Relaxed structures from a DFT study of Sc on Sb's site in BiSbTe3 (P2/m)

They can include metastable forms and reference structures, such as a clean host or a free molecule. Learned potentials proposed many of the starting structures, and made any amorphous part.

A periodic cell (Bi10Sb9ScTe30), relaxed in r2SCAN+rVV10:
50
Lattice="-7.5259 8.6777 0.0044 5.0161 4.3389 10.3884 2.5098 8.6777 -10.3928" pbc="T T T"
Sb 1.286 10.869 -8.426
Bi -2.535 13.027 -8.415
Te 0.088 8.688 -6.695
Te 0.091 13.023 -6.728
Te 3.717 10.858 -6.634
Te -3.816 15.194 -6.63
Te -1.199 6.507 -3.786
Te -1.202 15.175 -3.772
Te -1.107 10.844 -3.656
Te -5.09 13.019 -3.684
Te 2.377 8.747 -3.617
Te 2.391 12.941 -3.59
Bi -2.489 8.674 -2.059
Bi 5.021 12.997 -2.061
Bi -2.525 17.333 -2.057
Sb 1.254 6.528 -2.025
Sb -6.284 10.832 -2.006
Bi -2.48 12.995 -2.042
Sb 1.256 15.147 -2.009
Sc 1.244 10.838 -1.84
Te 0.041 8.754 -0.071
Te 3.689 10.854 -0.078
Te 0.065 12.93 -0.068
Te -0.002 4.333 -0.011
Te -3.76 6.514 -0.01
Te 3.752 6.509 -0.008
Te -3.756 10.839 -0.009
Te 3.768 15.185 -0.014
Te -0.009 17.352 -0.008
Te 0.004 21.686 0.001
Bi 2.497 4.348 2.012
Sb -1.249 6.485 2.001
Bi -5.025 8.701 2.017
Bi 2.503 8.675 2.027
Sb -1.228 10.848 1.984
Sb 6.333 10.883 2.015
Bi 2.505 13.022 2.034
Sb -1.246 15.215 2.011
Te -2.411 8.666 3.674
Te 5.11 8.653 3.68
Te -2.417 12.993 3.675
Te 1.204 15.19 3.733
Te 1.217 6.505 3.752
Te 1.214 10.843 3.762
Te 3.81 6.502 6.614
Te -3.724 10.834 6.616
Te -0.088 8.679 6.698
Te -0.09 13.026 6.689
Bi 2.526 8.668 8.346
Sb -1.277 10.826 8.393

A periodic cell (Bi10Sb9ScTe30, charge +2), relaxed in r2SCAN+rVV10:
50
Lattice="-7.5259 8.6777 0.0044 5.0161 4.3389 10.3884 2.5098 8.6777 -10.3928" pbc="T T T"
Sb 1.265 10.818 -8.353
Bi -2.483 13.012 -8.39
Te 0.097 8.711 -6.665
Te 0.102 12.977 -6.662
Te -3.799 15.228 -6.616
Te -1.197 6.494 -3.799
Te 2.483 9.493 -3.7
Te 2.463 12.327 -3.682
Te -5.128 12.958 -3.703
Te -1.253 15.226 -3.747
Te -1.126 10.872 -3.565
Bi -2.485 8.653 -2.057
Sb -6.278 10.746 -2.067
Bi 5.084 12.918 -2.068
Bi -2.509 17.448 -2.06
Sb 1.15 6.305 -1.962
Bi -2.546 13.045 -2.03
Sb 1.146 15.351 -1.896
Sc 1.07 10.864 -1.548
Te 0.044 4.383 -0.153
Te 0.049 17.308 -0.105
Te -3.726 6.438 -0.029
Te 3.758 6.585 -0.021
Te -0.002 8.681 -0.014
Te -3.769 10.83 -0.041
Te 3.676 10.863 0.021
Te 0 13.031 0.015
Te 3.765 15.187 -0.048
Te -0.004 21.636 -0.011
Bi 2.544 4.393 1.919
Bi -4.979 8.648 1.916
Sb -1.266 10.84 2.02
Bi 2.428 13.033 2.029
Sb -1.243 6.483 2.068
Bi 2.497 8.675 2.065
Sb 6.309 10.92 2.13
Sb -1.294 15.232 2.105
Te 1.302 2.166 3.57
Te -2.421 8.633 3.684
Te -2.464 13.006 3.69
Te 1.209 6.451 3.775
Te 5.068 8.683 3.758
Te 1.199 10.865 3.769
Te 1.194 15.212 3.758
Te 3.772 6.445 6.568
Te -3.607 10.849 6.609
Te -0.047 13.012 6.626
Te -0.123 8.678 6.661
Bi 2.463 8.607 8.27
Sb -1.182 10.883 8.365

A periodic cell (Bi20Sb19ScTe60), relaxed in r2SCAN+rVV10:
100
Lattice="10.0357 4.3389 -10.3972 -2.5098 13.0166 10.3928 12.5419 4.3389 10.384" pbc="T T T"
Te 7.596 4.338 -6.715
Te 11.224 6.512 -6.649
Te 13.865 6.509 -3.784
Te 6.438 6.506 -3.677
Te 9.925 4.419 -3.604
Te 9.925 8.6 -3.601
Bi 5.049 4.363 -2.056
Bi 12.541 8.68 -2.061
Sb 16.293 6.505 -2.014
Sb 8.786 10.829 -2.028
Sc 8.771 6.513 -1.841
Te 7.578 4.423 -0.078
Te 11.197 6.508 -0.083
Te 7.578 8.596 -0.079
Te 3.77 2.174 -0.012
Te 3.767 6.51 -0.012
Te 15.054 8.676 -0.02
Te 11.292 10.849 -0.024
Te 7.527 13.02 -0.013
Bi 2.492 4.34 2.016
Bi 10.031 4.338 2.02
Sb 6.289 6.513 1.987
Sb 13.849 6.513 2.015
Bi 2.49 8.67 2.015
Bi 10.033 8.683 2.014
Bi 17.559 8.688 1.994
Sb 21.336 10.849 1.986
Sb 6.275 10.879 2.012
Sb 13.822 10.856 1.971
Bi 10.031 13.026 2.004
Bi 17.556 13.015 2.018
Sb 6.302 15.198 1.964
Sb 13.827 15.18 1.951
Bi 10.015 17.364 2.005
Te 5.092 4.354 3.671
Te 1.188 6.514 3.743
Te 8.72 6.515 3.744
Te 16.238 6.507 3.727
Te 5.091 8.674 3.672
Te 12.609 8.687 3.672
Te 8.725 10.85 3.735
Te 16.235 10.848 3.728
Te 5.084 13.009 3.666
Te 12.618 13.028 3.664
Te 20.14 13.017 3.682
Te 8.718 15.19 3.729
Te 16.238 15.191 3.732
Te 12.619 17.37 3.666
Te 3.836 6.504 6.625
Te 11.363 6.508 6.619
Te 3.834 10.849 6.621
Te 11.361 10.848 6.618
Te 3.838 15.193 6.615
Te 11.361 15.186 6.62
Te 18.889 15.179 6.6
Te 7.46 4.335 6.685
Te -0.066 8.676 6.69
Te 7.462 8.676 6.686
Te 14.99 8.676 6.686
Te 7.461 13.018 6.687
Te 14.99 13.012 6.682
Te 14.99 17.352 6.682
Bi 10.046 4.339 8.34
Bi 2.522 8.682 8.346
Bi 10.051 8.684 8.339
Bi 2.529 13.029 8.347
Bi 10.046 13.02 8.342
Bi 17.594 12.997 8.314
Bi 17.581 17.347 8.338
Bi 10.028 17.36 8.322
Sb 6.263 6.504 8.381
Sb 13.796 6.513 8.375
Sb -1.262 10.844 8.387
Sb 13.791 10.848 8.38
Sb 6.263 10.856 8.379
Sb 6.275 15.216 8.361
Sb 13.792 15.185 8.378
Te 12.544 4.341 10.378
Te 8.786 6.511 10.378
Te 5.022 8.68 10.38
Te 12.544 8.678 10.376
Te 8.783 10.848 10.376
Te 1.261 10.853 10.374
Te 5.021 13.018 10.38
Te 12.543 13.017 10.376
Te 8.785 15.189 10.376
Te 16.312 15.183 10.37
Te 12.538 17.355 10.373
Te 16.309 19.523 10.362
Sb 11.303 10.842 12.377
Bi 7.518 13.012 12.4
Sb 3.762 15.156 12.402
Sb 11.301 15.18 12.363
Bi 15.032 17.334 12.362
Te 10.103 13.02 14.066
Te 6.213 15.194 14.131
Te 13.731 15.192 14.122
Te 10.098 17.356 14.067
Te 8.851 15.182 17.012
Te 12.479 17.353 17.074

A periodic cell (Bi10Sb9ScTe30), relaxed in HSE06:
50
Lattice="-7.5259 8.6777 0.0044 5.0161 4.3389 10.3884 2.5098 8.6777 -10.3928" pbc="T T T"
Te -5.015 17.348 -10.378
Sb 1.288 10.874 -8.437
Bi -2.538 13.028 -8.439
Te 0.099 13.036 -6.773
Te 0.088 8.682 -6.728
Te 3.714 10.859 -6.68
Te -3.824 15.193 -6.677
Te -1.188 6.508 -3.745
Te -5.101 13.017 -3.657
Te -1.191 15.17 -3.727
Te 2.369 8.743 -3.589
Te -1.103 10.838 -3.618
Te 2.388 12.946 -3.558
Bi -2.488 8.676 -2.054
Sb 1.261 6.53 -2.022
Sb -6.279 10.831 -2.006
Bi -2.477 12.985 -2.035
Bi 5.014 12.994 -2.049
Sb 1.262 15.139 -2.005
Bi -2.533 17.327 -2.045
Sc 1.248 10.838 -1.815
Te 0.044 8.765 -0.081
Te 3.677 10.851 -0.081
Te 0.069 12.921 -0.074
Te -0.005 4.33 -0.003
Te -3.761 6.509 -0.008
Te 3.751 6.509 -0.007
Te -3.756 10.837 -0.006
Te 3.768 15.188 -0.009
Te -0.001 17.354 -0.002
Bi 2.5 4.353 1.998
Sb -1.251 6.49 2.006
Bi -5.022 8.707 2.001
Bi 2.5 8.676 2.007
Sb -1.23 10.853 1.983
Sb 6.338 10.889 2.013
Bi 2.507 13.025 2.024
Sb -1.25 15.226 2.017
Te -2.408 8.667 3.648
Te -2.412 12.995 3.647
Te 1.216 6.514 3.707
Te 5.111 8.644 3.654
Te 1.206 10.845 3.719
Te 1.194 15.191 3.69
Te 3.816 6.499 6.655
Te -0.093 8.682 6.731
Te -3.722 10.831 6.663
Te -0.098 13.02 6.724
Bi 2.527 8.665 8.357
Sb -1.274 10.817 8.401

A periodic cell (Bi10Sb9ScTe30, charge +2), relaxed in HSE06:
50
Lattice="-7.5259 8.6777 0.0044 5.0161 4.3389 10.3884 2.5098 8.6777 -10.3928" pbc="T T T"
Bi -2.471 13.004 -8.408
Sb 1.264 10.819 -8.349
Te 0.098 8.721 -6.704
Te 0.106 12.98 -6.692
Te -3.795 15.215 -6.672
Te -1.208 6.475 -3.762
Te 2.504 9.5 -3.7
Te 2.489 12.27 -3.672
Te -5.138 12.94 -3.68
Te -1.259 15.245 -3.697
Te -1.109 10.867 -3.526
Bi -2.476 8.654 -2.052
Sb -6.281 10.74 -2.06
Bi 5.091 12.909 -2.053
Sb 1.136 6.279 -1.959
Bi -2.548 13.039 -2.031
Bi -2.511 17.462 -2.046
Sb 1.14 15.38 -1.881
Sc 1.089 10.853 -1.54
Te 0.045 4.392 -0.157
Te 0.051 17.303 -0.106
Te -3.73 6.444 -0.024
Te 3.758 6.585 -0.016
Te -0.002 8.684 -0.015
Te -3.767 10.829 -0.039
Te 3.66 10.862 0.01
Te 0.004 13.018 0.008
Te 3.755 15.193 -0.041
Te -0.007 21.641 -0.008
Bi 2.55 4.394 1.912
Bi -4.98 8.658 1.903
Bi 2.501 8.685 2.042
Sb -1.257 10.842 2.01
Bi 2.411 13.035 2.007
Sb -1.245 6.494 2.085
Sb 6.311 10.932 2.138
Sb -1.306 15.231 2.111
Te 1.286 2.165 3.539
Te 1.215 6.462 3.725
Te -2.426 8.64 3.667
Te 5.072 8.682 3.742
Te 1.197 10.873 3.736
Te -2.457 13.006 3.671
Te 1.18 15.207 3.716
Te 3.775 6.437 6.609
Te -0.134 8.699 6.687
Te -3.598 10.854 6.655
Te -0.051 13.014 6.653
Bi 2.449 8.598 8.285
Sb -1.172 10.893 8.377

A periodic cell (Bi10Sb9ScTe30), relaxed in DD-RSH-CAM:
50
Lattice="-7.5259 8.6777 0.0044 5.0161 4.3389 10.3884 2.5098 8.6777 -10.3928" pbc="T T T"
Te -5.014 17.347 -10.385
Sb 1.285 10.87 -8.426
Bi -2.534 13.026 -8.416
Te 0.09 13.03 -6.761
Te 0.084 8.68 -6.708
Te 3.721 10.858 -6.654
Te -3.812 15.187 -6.655
Te -1.195 6.508 -3.772
Te -1.2 15.173 -3.754
Te -5.1 13.021 -3.681
Te 2.36 8.757 -3.606
Te -1.096 10.836 -3.633
Te 2.385 12.936 -3.565
Bi -2.491 8.675 -2.064
Bi 5.013 12.997 -2.06
Bi -2.531 17.329 -2.054
Sb 1.26 6.53 -2.027
Sb -6.282 10.834 -2.011
Bi -2.479 12.989 -2.045
Sb 1.26 15.142 -2.013
Sc 1.246 10.838 -1.827
Te 0.041 8.763 -0.08
Te 3.676 10.851 -0.078
Te 0.074 12.923 -0.071
Te -0.004 4.335 -0.009
Te -3.759 6.509 -0.009
Te 3.752 6.509 -0.006
Te -3.756 10.838 -0.008
Te 3.765 15.19 -0.008
Te 0.003 17.352 -0.004
Bi 2.5 4.353 2.012
Sb -1.244 6.49 2.009
Bi -5.022 8.704 2.017
Bi 2.502 8.676 2.024
Sb -1.228 10.849 1.988
Sb 6.334 10.882 2.02
Bi 2.507 13.026 2.037
Sb -1.248 15.221 2.018
Te 1.23 6.516 3.726
Te 5.108 8.644 3.675
Te -2.411 8.662 3.665
Te 1.217 10.845 3.745
Te -2.414 12.992 3.666
Te 1.2 15.192 3.71
Te 3.808 6.503 6.627
Te -3.729 10.832 6.636
Te -0.09 8.685 6.712
Te -0.095 13.025 6.706
Bi 2.524 8.664 8.343
Sb -1.276 10.821 8.392

A periodic cell (Bi10Sb9ScTe30, charge +2), relaxed in DD-RSH-CAM:
50
Lattice="-7.5259 8.6777 0.0044 5.0161 4.3389 10.3884 2.5098 8.6777 -10.3928" pbc="T T T"
Bi -2.475 13.006 -8.394
Sb 1.264 10.82 -8.346
Te 0.092 8.719 -6.677
Te 0.105 12.978 -6.668
Te -3.791 15.22 -6.641
Te -1.204 6.485 -3.793
Te 2.491 9.497 -3.709
Te 2.468 12.29 -3.688
Te -5.138 12.952 -3.704
Te -1.254 15.238 -3.729
Te -1.102 10.866 -3.545
Bi -2.483 8.652 -2.065
Sb -6.283 10.747 -2.066
Bi 5.082 12.913 -2.07
Bi -2.51 17.455 -2.059
Sb 1.145 6.298 -1.965
Bi -2.546 13.042 -2.041
Sb 1.149 15.361 -1.891
Sc 1.086 10.857 -1.546
Te 0.042 4.386 -0.156
Te 0.047 17.309 -0.106
Te -3.726 6.441 -0.026
Te 3.76 6.586 -0.019
Te -0.005 8.683 -0.016
Te -3.767 10.83 -0.042
Te 3.663 10.862 0.008
Te 0.001 13.021 0.011
Te 3.76 15.194 -0.043
Te -0.01 21.639 -0.01
Bi 2.549 4.391 1.92
Bi -4.978 8.655 1.913
Sb -1.257 10.84 2.017
Bi 2.422 13.033 2.022
Sb -1.244 6.487 2.087
Bi 2.501 8.685 2.059
Sb 6.306 10.926 2.144
Sb -1.304 15.234 2.113
Te 1.293 2.162 3.568
Te -2.423 8.636 3.688
Te -2.455 13.003 3.691
Te 1.182 15.207 3.741
Te 1.22 6.457 3.753
Te 5.069 8.68 3.769
Te 1.204 10.871 3.767
Te 3.767 6.439 6.576
Te -3.601 10.854 6.627
Te -0.053 13.017 6.629
Te -0.135 8.69 6.665
Bi 2.455 8.603 8.27
Sb -1.176 10.888 8.371
